Calculated properties

With HSE06-D3(BJ)//r2SCAN+rVV10, we obtain for the reaction O-H* + Ru(acac)2(CO)2 → O-Ru(acac)(CO)2* + Hacac (Ru(acac)2(CO)2 = bis(acetylacetonato)dicarbonylruthenium) on amorphous Ta2O5 with 4.7 OH per nm² (1.27 nm² cell) (remark: not checked against measurements; one patch of a glass that a learned potential made; the slab has a lower form) a reaction energy from the separated reactants to the adsorbed products of -0.74 eV, a reaction energy between isolated reactants and isolated products of -0.73 eV and an energy of desorption of the volatile product of 0.01 eV.
Calculations on substitutional Cr on the Rh sublattice at an anti-phase boundary on (110) in Al1 Rh1 (Pm-3m) (1/2[1-11] translation, with the structure then moved off ideal parallel to the fault plane) with RPBE on r2SCAN geometries (remark: not checked against measurements) yield a segregation energy at the site closest to the fault plane (negative = bound) of -0.196 eV.
Calculations on OH⁻-induced splitting of the Ti–N bond in the oxidized titanium nitride surface model Ti(OH)3-NHTi(OH)3 under aqueous conditions (3 additional explicit water molecules, 1 M etchant, hydrolysis) with ωB97M-V/SMD//B3LYP-D4 (remark: this method missed its lab check; the metal has fewer neighbors than in many solids, so may react far more easily than its film; the metal may hold too few waters; ωB97M-V's barriers on metals are below measured ones; forms with a further bridge, which can be much lower, were left out) yield a gas-phase electronic term ΔE‡_gas of the Gibbs energy of activation at 25 °C of 9.4 kJ mol⁻¹, a continuum solvation contribution to ΔG‡ at 25 °C of 30.6 kJ mol⁻¹, a zero-point component ΔE_ZPE of the Gibbs activation energy at 25 °C of -20.2 kJ mol⁻¹, a thermal enthalpy part of the Gibbs energy barrier at 25 °C of 3.9 kJ mol⁻¹ and a -TΔS term in the Gibbs free energy barrier at 25 °C of -9.0 kJ mol⁻¹.
Calculations on a Li_i center in zinc-blende BAs (1×10²⁰ cm⁻³ of defects in the +1 charge state, neglecting phonon-carrier scattering) with HSE06 (partly with r2SCAN force constants) + T-matrix and Boltzmann transport (remark: the same calculation in r2SCAN missed its lab check on dopants that give free carriers) yield a lattice thermal conductivity κ_L at 300 K for a boundary mean free path of 20 nm of 22.1 W/(m·K), a lattice thermal conductivity κ_L at 300 K for a boundary mean free path of 100 nm of 74.5 W/(m·K) and a lattice thermal conductivity κ_L at 300 K for a boundary mean free path of 1000 nm of 208 W/(m·K).
With LAK on r2SCAN geometries, we obtain for an O atom (bonded to 2 In and 1 Ga at 1.86 to 2.14 Å) in amorphous indium gallium zinc oxide with an atomic ratio of In:Ga:Zn = 2:1:1 (undefected host, quenched structure no. 1) (remark: such values missed their lab check; a learned potential made the glass) a ¹⁷O NMR quadrupolar coupling parameter C_Q of 5.34 MHz.
With transition-state theory on r2SCAN+rVV10, we obtain for the reaction Hf(NMe2)4 → C8H23HfN4* + H* (by C-H scission; Hf(NMe2)4 = tetrakis(dimethylamido)hafnium) at a full inhibitor layer of aniline (bound by aniline → C6H6N* + ½ H2; 1.9 per nm²), less one molecule per cell, on bare Ru(0001) (1.57 nm² cell, gas at 10 Pa) (remark: not checked against measurements; with estimated vibrations) an Arrhenius activation energy E_a with the adsorbed state as initial state, T = 250 °C of 0.47 eV, a log10 of the attempt frequency for reaction from the adsorbed state in s⁻¹ at 250 °C of 13.1, a log10 of the first-order rate constant for reaction of the adsorbed species, in s⁻¹, at 250 °C of 8.6, a log10(k_−1/s⁻¹) for the reverse step at 250 °C of 2.6 and a log10 of the fraction of impinging molecules that react at 250 °C of 0.0.
Calculations on a Ga atom (bonded to 4 O at 1.79 to 1.89 Å) in amorphous indium gallium zinc oxide with an atomic ratio of In:Ga:Zn = 1:3:6 (undefected host, quenched structure no. 3) with r²SCAN (remark: such values missed their lab check; a learned potential made the glass) yield a gallium-71 quadrupolar coupling C_Q of -15.7 MHz and a quadrupole asymmetry parameter η of 0.46.
With optB88-vdW//r2SCAN+rVV10, we obtain for the reaction Ru(tmm)(CO)3 → Ru(tmm)(CO)2* + CO* (Ru(tmm)(CO)3 = tricarbonyl(trimethylenemethane)ruthenium) at a full inhibitor layer of acetylacetone (enol) (bound by Hacac → C5H7O2* + ½ H2; 3.3 per nm²) on bare Mo(110) slab (in-plane cell area 1.54 nm²) (remark: not checked against measurements) a reaction energy from the separated reactants to the adsorbed products of 0.32 eV.
Calculations on MnP-type WP (Pnma) with RPBE//rev-vdW-DF2 (remark: not checked against measurements) yield a formation energy (from solid W and black phosphorus) of -0.36 eV atom⁻¹.
With HSE06 on r2SCAN geometries, we obtain for an O atom (bonded to 3 In; 2.79 Å from the defect) at interstitial H (charge -1; as H on metal; nearest metals Zn at 1.6 Å, Ga at 2.0 Å, Zn at 3.0 Å, Zn at 3.1 Å and In at 3.2 Å) in InGaZnO4 in a low-density amorphous state at 5.53 g/cm³ (remark: such values missed their lab check; a learned potential made the glass; usually not the lowest form at this charge) a ¹⁷O NMR quadrupolar coupling parameter C_Q of 3.33 MHz.
With RPBE, we obtain for one Si atom adsorbed on bare NiSi(010) (Pnma, b < a and b < c) (remark: the same calculation in r2SCAN+rVV10 missed its lab check on barriers; the thin slab distorts; the surface is metastable, as it has a lower form) an adatom migration barrier for hopping in the most favourable direction of 0.984 eV and a second-lowest directional hopping barrier for surface diffusion of 1.218 eV.
Calculations on an isolated neutral Na–Cl atom pair (for the lowest-energy unrestricted determinant found) with scalar-relativistic r2SCAN yield a S² expectation value at an internuclear distance of 0.4 Å of 6.00, a S² expectation value at an internuclear distance of 0.45 Å of 2.01, a S² expectation value at an internuclear distance of 0.5 Å of 0.00, a S² expectation value at an internuclear distance of 0.6 Å of 0.00, a S² expectation value at an internuclear distance of 0.7 Å of 0.00 and a S² expectation value at an internuclear distance of 0.8 Å of 0.00.